First-principles data

hexagonal BaAg2Ga3 (P6/mmm) / DFT (LDA) (remark: doubtful) / N(E) within ~0.2 eV of EF 0.380 states/eV per atom
Cu4Ni (C2/m) / hybrid DFT (HSE06) / N(E) within ~0.2 eV of EF 0.293 states/eV per atom
cubic PtAl (Pm-3m), in the unit cell of PtCu / hybrid DFT (HSE06) / N(E) within ~0.2 eV of EF 0.266 states/eV per atom / mean carrier speed at the Fermi energy 11.35 10⁵ m/s
cubic LiAgZnIn (F-43m), in the unit cell of PdAgZnIn / HSE12 / N(E) within ~0.2 eV of EF 0.197 states/eV per atom / mean carrier speed at the Fermi energy 15.23 10⁵ m/s
hexagonal Sn2PbSi (P-6m2) / DFT (r2SCAN) / N(E) within ~0.2 eV of EF 0.157 states/eV per atom
orthorhombic TaIrSi2 (Pmc21) / DFT-PBEsol / N(E) within ~0.2 eV of EF 0.320 states/eV per atom / polycrystalline shear modulus in the Voigt-Reuss-Hill approximation 63.74 GPa / VRH-averaged elastic modulus E 173.7 GPa / Poisson's ratio νH in the Hill approximation 0.363 / longitudinal acoustic velocity (polycrystalline average) 4.886 km/s / transverse wave speed cT in a polycrystalline solid 2.268 km/s
LaZnSbN (R3m) / hybrid DFT (HSE06) / N(E) within ~0.2 eV of EF 0.282 states/eV per atom / mean carrier speed at the Fermi energy 7.070 10⁵ m/s
Ga2PSb (R3m), +2.4% uniaxial strain along [0001] / DFT (r2SCAN) / N(E) within ~0.2 eV of EF 0.021 states/eV per atom / total energy per atom referenced to zero strain 5.636 meV/atom / stress along the uniaxial loading direction (positive for tension) 3.064 GPa
hexagonal YAlGe (P-62m) / DFT (r2SCAN) / N(E) within ~0.2 eV of EF 0.314 states/eV per atom
Ni5Ge (C2/m) / DFT (r2SCAN) / N(E) within ~0.2 eV of EF 0.925 states/eV per atom / spin polarization around the Fermi energy -54.53 % / maximum local spin moment 0.486 μB
TaNbAl6 (P4/mmm) / WC+SOC / N(E) within ~0.2 eV of EF 0.772 states/eV per atom
BaSr3Pd (Pm-3m) / hybrid DFT (HSE06) / N(E) within ~0.2 eV of EF 0.686 states/eV per atom
hexagonal VWGe (P-62m) / revTPSS / N(E) within ~0.2 eV of EF 0.571 states/eV per atom
Lu3AlC (Pm-3m), on the lattice of Y3AlC / r²SCAN-L / N(E) within ~0.2 eV of EF 0.135 states/eV per atom
tetragonal PbSiP2 (I-42d), in the unit cell of CdSiP2 / hybrid DFT (HSE06) / N(E) within ~0.2 eV of EF 0.190 states/eV per atom
tetragonal CsRbHg2Bi2 (P4mm) / HISS+SOC / N(E) within ~0.2 eV of EF 0.156 states/eV per atom
tetragonal Ir2InGa (P4/mmm) / hybrid DFT (HSE06) / N(E) within ~0.2 eV of EF 0.257 states/eV per atom / mean carrier speed at the Fermi energy 9.031 10⁵ m/s
tetragonal VRuCo2 (P4/mmm) / optB88-vdW / N(E) within ~0.2 eV of EF 1.032 states/eV per atom / mean carrier speed at the Fermi energy 3.216 10⁵ m/s
cubic LiCu3 (Pm-3m), +2.4% [110]/[001] shear strain / hybrid DFT (HSE06) / N(E) within ~0.2 eV of EF 0.303 states/eV per atom / total energy per atom referenced to zero strain 1.173 meV/atom / shear stress 1.401 GPa
hexagonal Nb4GePN2 (P-6m2) / r²SCAN+rVV10 / N(E) within ~0.2 eV of EF 0.459 states/eV per atom
cubic Lu3ZrO (Pm-3m) / DFT (LDA) / N(E) within ~0.2 eV of EF 1.092 states/eV per atom
cubic Mg2LuAg (F-43m), in the unit cell of Mg2LaAg / vdW-DF-C09 / N(E) within ~0.2 eV of EF 0.689 states/eV per atom / mean carrier speed at the Fermi energy 5.200 10⁵ m/s
tetragonal Li2In (I4/mmm), in the unit cell of Mg2In / DFT-PBEsol / N(E) within ~0.2 eV of EF 0.351 states/eV per atom / ħω_p (directional average) 6.386 eV / in-plane Drude plasma frequency 6.934 eV / c-axis unscreened plasma energy 5.120 eV / ρ0λ averaged over transport directions 12.92 10⁻¹⁶ Ω m² / in-plane ρ0 × λ (⊥ c) 11.32 10⁻¹⁶ Ω m²
ZrRhPt (P63/mmc), on the lattice of TiRhPt / OFR2 / N(E) within ~0.2 eV of EF 0.521 states/eV per atom
tetragonal HfIr2Cu (I4/mmm) / hybrid DFT (HSE06) / N(E) within ~0.2 eV of EF 0.548 states/eV per atom / mean carrier speed at the Fermi energy 5.047 10⁵ m/s
tetragonal SrCo2Pb2 (I4/mmm) / MS2 / N(E) within ~0.2 eV of EF 0.377 states/eV per atom
TiHfTaGe6 (P2), at 4.5 GPa / DFT-PBEsol / N(E) within ~0.2 eV of EF 0.290 states/eV per atom
orthorhombic AgSn5 (Cmmm) / AM05 / N(E) within ~0.2 eV of EF 0.488 states/eV per atom
TiNbGe2Si2 (C2) / DFT-PBEsol / N(E) within ~0.2 eV of EF 0.289 states/eV per atom / polycrystalline shear modulus in the Voigt-Reuss-Hill approximation 115.6 GPa / VRH-averaged elastic modulus E 277.8 GPa / ħω_p (directional average) 4.130 eV / ρ0λ averaged over transport directions 20.46 10⁻¹⁶ Ω m² / Poisson's ratio νH in the Hill approximation 0.202
D03 Fe3Ga, at 6 GPa / DFT-PBEsol / N(E) within ~0.2 eV of EF 0.813 states/eV per atom / mean carrier speed at the Fermi energy 2.538 10⁵ m/s / spin polarization around the Fermi energy -32.46 % / maximum local spin moment 2.351 μB [experiment: Fe3Ga (Fm-3m) at ambient pressure: ordered moment = 2.18 μB (for Fe, 298 K, site D)]
tetragonal Rh3Si (I4/mcm) / hybrid DFT (HSE06) / N(E) within ~0.2 eV of EF 0.589 states/eV per atom
hexagonal Ti3Ir2NiAl3 (P-62m), (0001) biaxial strain, ε = +1.5% / DFT (LDA) / N(E) within ~0.2 eV of EF 0.480 states/eV per atom / total energy per atom referenced to zero strain 6.569 meV/atom / mean in-plane stress σ∥ (positive = tensile) 4.763 GPa